SnAg2MgTe4 (space group I-4), under uniaxial strain of +2.4% in the [100] direction; HSE06; computed band gap 1.10 eV